Simulation summary

With transition-state theory on r2SCAN+rVV10, we obtain for MoO2Cl2 adsorbed on a full inhibitor layer of (dimethylamino)trimethylsilane (bound by SiMe3(NMe2) → SiC3H9* + C2H6N*; 0.7 per nm²) on dehydrated amorphous SiO2 with 1.4 free OH groups per nm² and strained, exposed Si atoms (1.45 nm² cell) (remark: not checked against measurements; one patch of a glass that a learned potential made; the slab has a lower form; with estimated vibrations) an activation energy of non-dissociative desorption at 400 °C (Arrhenius) of 0.73 eV, a log10 of the prefactor of molecular desorption in s⁻¹ at 400 °C of 16.4, a decadic logarithm of the molecular desorption rate constant in s⁻¹ at 250 °C of 9.4, a decadic logarithm of the molecular desorption rate constant in s⁻¹ at 400 °C of 11.0 and a decadic logarithm of the molecular desorption rate constant in s⁻¹ at 550 °C of 12.0.